Crystal  System  Method  Magnetic moment within the MoO2's atomic spheres (at 122.3 fs) [μB]  Magnetic moment within the MoO2's atomic spheres (at 154.09 fs) [μB]  Magnetic moment within the MoO2's atomic spheres (at 190.76 fs) [μB]  Magnetic moment within the MoO2's atomic spheres (at 241.93 fs) [μB]  Magnetic moment within the MoO2's atomic spheres (at 298.08 fs) [μB]  Magnetic moment within the MoO2's atomic spheres (at 354.88 fs) [μB]
single-layer MoS₂ in which S has been replaced by O at a density of 2.9 per square nanometre  recoil ejection of MoO2 from the surface, MoO₂ (bridging ligands included) given a 19.18 eV kick normal to and out of the surface, 4 Mo-S and 4 O-Mo bonds to the surface, Mo lying 1.66 Å below the top atom, 1.40 nm² lateral cell, 0 K, one MD run  r2SCAN molecular dynamics  0.65  0.83  0.94  1.28  1.69  1.25